DFT results

Calculations on WTiCAl [R3m] with PET-MAD-S 1.6 (machine-learned potential) yield a volume of 13.4 Å³ per atom. With rev-vdW-DF2, we obtain for Sn2NiMgH6 [Amm2] a volume of 12.3 Å³ per atom.